Simulation summary

When zinc-blende GeC (F-43m) (-1% biaxial strain in the (001) plane) is calculated with PBEsol, the volumetric mass density is 5.993 g/cm3, the mean nearest-neighbor separation is 1.968 Å, the shortest Ge–X distance (X in the first shell) is 1.968 Å, the longest Ge–X distance (X = first-shell neighbor) is 1.968 Å and the out-of-plane strain ε_⊥ for the (001) orientation is 0.695 %. In experiments on ZnAl2S4 (wurtzite, P63mc), the density is 2.65 g/cm³ (experimental density). When ZnAl2S4 (zinc aluminum sulfide) (I-4, tetragonal) is calculated with r²SCAN, the volumetric mass density is 2.826 g/cm3, the mean nearest-neighbor separation is 2.269 Å, the a-axis lattice constant is 5.303 Å, the c-axis length is 10.35 Å and the mean bond length between the Al site and its 4 nearest neighbours is 2.258 Å. We ran r²SCAN on Sc3InAl2N6 (Amm2) and found that its volumetric mass density is 4.305 g/cm3, its mean nearest-neighbor separation is 2.010 Å, its a-axis lattice constant is 4.481 Å, its cell length b is 3.518 Å, its c-axis length is 18.97 Å and its mean bond length between the In site and its 5 nearest neighbours is 2.219 Å. When TbGaAs (P-6m2) is calculated with PBEsol, the volumetric mass density is 8.060 g/cm3, the mean nearest-neighbor separation is 2.735 Å, the a-axis lattice constant is 4.375 Å, the c-axis length is 3.774 Å and the mean bond length between the Ga site and its 3 nearest neighbours is 2.526 Å. When BaPd2Sb2 (P4/mmm, tetragonal) is calculated with PBEsol, the volumetric mass density is 7.993 g/cm3, the mean nearest-neighbor separation is 2.868 Å, the a-axis lattice constant is 4.498 Å, the c-axis length is 6.097 Å and the mean bond length between the Sb site and its 6 nearest neighbours is 2.816 Å. We ran PBEsol on NiSi4Zr3 (Pm, monoclinic) and found that its volumetric mass density is 5.682 g/cm3, its mean nearest-neighbor separation is 2.489 Å, its a-axis lattice constant is 5.126 Å, its cell length b is 3.792 Å, its c-axis length is 6.797 Å and its β (conventional cell) is 100.3 °. When Cr6GaAl (Pm-3) is calculated with PBEsol, the volumetric mass density is 7.216 g/cm3, the mean nearest-neighbor separation is 2.338 Å, the a-axis lattice constant is 4.548 Å and the mean bond length between the Cr site and its 14 nearest neighbours is 2.642 Å. We ran PBE on Sc4Se3S (Pm-3m) and found that its volumetric mass density is 4.693 g/cm3, its mean nearest-neighbor separation is 2.708 Å, its a-axis lattice constant is 5.415 Å and its mean bond length between the Sc site and its 6 nearest neighbours is 2.708 Å. When GeIrLa (I4_1md, tetragonal) is calculated with r²SCAN, the volumetric mass density is 9.838 g/cm3, the mean nearest-neighbor separation is 2.668 Å, the a-axis lattice constant is 4.382 Å, the c-axis length is 14.20 Å and the mean bond length between the Ir site and its 3 nearest neighbours is 2.451 Å. We ran PBEsol on GeSi7TaW3 (Imm2, orthorhombic) and found that its volumetric mass density is 10.01 g/cm3, its mean nearest-neighbor separation is 2.617 Å, its a-axis lattice constant is 4.570 Å, its cell length b is 9.144 Å, its c-axis length is 7.950 Å and its mean bond length between the Ta site and its 10 nearest neighbours is 2.646 Å. We ran PBEsol on AlInMg3O6 (R3m, rhombohedral) and found that its volumetric mass density is 4.086 g/cm3, its mean nearest-neighbor separation is 1.947 Å, its a-axis lattice constant is 3.287 Å, its c-axis length is 40.49 Å and its mean bond length between the Mg site and its 4 nearest neighbours is 1.977 Å. When CdCl6Cs2Sn (P4/mmm, tetragonal) is calculated with PBEsol, the volumetric mass density is 3.808 g/cm3, the mean nearest-neighbor separation is 2.846 Å, the a-axis lattice constant is 5.394 Å, the c-axis length is 10.64 Å and the mean bond length between the Cd site and its 6 nearest neighbours is 2.643 Å. When Mn2PtPd (P4/mmm) is calculated with PBE (remark: not the ground state), the volumetric mass density is 11.22 g/cm3, the mean nearest-neighbor separation is 2.703 Å, the a-axis lattice constant is 3.129 Å, the c-axis length is 6.217 Å and the mean bond length between the Pt site and its 8 nearest neighbours is 2.701 Å. When BaHfKNbO6 (F-43m, cubic) is calculated with PBEsol, the volumetric mass density is 6.691 g/cm3, the mean nearest-neighbor separation is 2.179 Å and the a-axis lattice constant is 8.143 Å. We ran PBE on Na3LiI4 (R-3m) and found that its volumetric mass density is 3.686 g/cm3, its mean nearest-neighbor separation is 3.184 Å, its a-axis lattice constant is 4.517 Å, its c-axis length is 44.65 Å and its mean bond length between the Li site and its 6 nearest neighbours is 3.094 Å. When Ni (bcc, Im-3m) is measured, a = 2.82 Å (film, for GaAs(001), epitaxial on GaAs(001), grown at 170 K). When Ni (α) is measured, the density is 8.9 g/cm³ (293 K). We ran PBE on Ni (Im-3m) and found that its volumetric mass density is 8.888 g/cm3, its mean nearest-neighbor separation is 2.424 Å, its a-axis lattice constant is 2.799 Å and its min. NN distance for Ni is 2.424 Å. When ordered Mg0.75Zn0.25S (Cmmm, orthorhombic) (pressure: 6 GPa) is calculated with PBEsol, the volumetric mass density is 3.472 g/cm3, the mean nearest-neighbor separation is 2.503 Å and the min. NN distance for Zn is 2.485 Å. We ran rev-vdW-DF2 on AlAs3B2 (Fmm2, orthorhombic) and found that its volumetric mass density is 3.518 g/cm3, its mean nearest-neighbor separation is 2.021 Å, its a-axis lattice constant is 3.574 Å, its cell length b is 7.568 Å, its c-axis length is 19.08 Å and its average first-shell bond length around the As site is 1.995 Å. When GeHf3O8 (Amm2, orthorhombic) is calculated with PBE, the volumetric mass density is 9.094 g/cm3, the a-axis lattice constant is 3.607 Å, the cell length b is 6.945 Å and the c-axis length is 10.73 Å. We ran r²SCAN on Bi5Sb3Te12 (Pm, monoclinic) and found that its volumetric mass density is 6.696 g/cm3, its mean nearest-neighbor separation is 2.933 Å, its a-axis lattice constant is 12.28 Å, its cell length b is 4.334 Å, its c-axis length is 13.71 Å and its β (conventional cell) is 90.01 °. We ran rev-vdW-DF2 on CrFe3Se4Tl2 (P-4m2, tetragonal) and found that its volumetric mass density is 7.942 g/cm3, its mean nearest-neighbor separation is 2.551 Å, its a-axis lattice constant is 3.759 Å, its c-axis length is 13.97 Å and its mean bond length between the Fe site and its 4 nearest neighbours is 2.335 Å. When ordered HfSi0.5Ge0.5O4 (Pmmm, orthorhombic) is calculated with PBEsol, the volumetric mass density is 7.583 g/cm3, the mean nearest-neighbor separation is 1.916 Å, the a-axis lattice constant is 3.005 Å, the cell length b is 6.469 Å, the c-axis length is 6.599 Å and the mean bond length between the Hf site and its 6 nearest neighbours is 2.027 Å. We ran PBE on C5CrNb2Zr2 (R-3m, rhombohedral) (remark: doubtful) and found that its volumetric mass density is 7.027 g/cm3, its mean nearest-neighbor separation is 2.229 Å, its a-axis lattice constant is 3.209 Å, its c-axis length is 38.18 Å and its mean bond length between the Cr site and its 6 nearest neighbours is 2.135 Å. When CPbSiSn (R3m, rhombohedral) is calculated with r2SCAN+rVV10, the volumetric mass density is 7.320 g/cm3, the mean nearest-neighbor separation is 2.224 Å, the a-axis lattice constant is 3.288 Å, the c-axis length is 53.23 Å and the average first-shell bond length around the Pb site is 3.145 Å. When NiTi2Zn (P4/mmm, tetragonal) is calculated with PBEsol, the volumetric mass density is 6.513 g/cm3, the mean nearest-neighbor separation is 2.606 Å, the a-axis lattice constant is 3.036 Å, the c-axis length is 6.079 Å and the mean bond length between the Ti site and its 14 nearest neighbours is 2.805 Å. We ran PBEsol on MnNiPdPt (Pmmm, orthorhombic) and found that its volumetric mass density is 12.97 g/cm3, its mean nearest-neighbor separation is 2.638 Å, its a-axis lattice constant is 3.665 Å, its cell length b is 3.795 Å, its c-axis length is 3.822 Å and its mean bond length between the Mn site and its 12 nearest neighbours is 2.659 Å. When Cs2CdPbBr6 (Fm-3m) (+2% biaxial strain in the (001) plane) is calculated with PBEsol, the volumetric mass density is 4.713 g/cm3, the mean nearest-neighbor separation is 3.025 Å, the shortest Br–X distance (X in the first shell) is 2.691 Å, the longest Br–X distance (X = first-shell neighbor) is 2.983 Å and the out-of-plane strain ε_⊥ for the (001) orientation is -1.018 %. When ordered ZnSe0.5Te0.5 (P3m1, trigonal) is calculated with PBEsol, the volumetric mass density is 5.577 g/cm3, the mean nearest-neighbor separation is 2.489 Å, the a-axis lattice constant is 4.132 Å, the c-axis length is 6.792 Å and the mean bond length between the Zn site and its 4 nearest neighbours is 2.538 Å. Experimentally, TiN (Fm-3m) has a density of 5.4 g/cm³ (cubic, 293 K) and a = 4.242 Å (X-ray diffraction). When TiN (titanium(III) nitride) is calculated with PBEsol, the volumetric mass density is 5.530 g/cm3, the mean nearest-neighbor separation is 2.102 Å, the a-axis lattice constant is 4.204 Å and the mean bond length between the Ti site and its 6 nearest neighbours is 2.102 Å. When MoNb3S7Se (P3m1, trigonal) is calculated with PBE+D3(BJ), the volumetric mass density is 5.014 g/cm3, the mean nearest-neighbor separation is 2.461 Å, the a-axis lattice constant is 3.280 Å, the c-axis length is 24.10 Å and the mean bond length between the Nb site and its 6 nearest neighbours is 2.479 Å. When Co6TaTi (P4/mmm, tetragonal) is calculated with PBE, the volumetric mass density is 10.11 g/cm3, the mean nearest-neighbor separation is 2.550 Å, the a-axis lattice constant is 3.632 Å, the c-axis length is 7.251 Å and the mean bond length between the Ti site and its 12 nearest neighbours is 2.552 Å. We ran PBE on SnZn5 (R32, rhombohedral) and found that its volumetric mass density is 6.595 g/cm3, its mean nearest-neighbor separation is 2.682 Å, its a-axis lattice constant is 4.624 Å, its c-axis length is 18.18 Å and its mean bond length between the Zn site and its 12 nearest neighbours is 3.033 Å.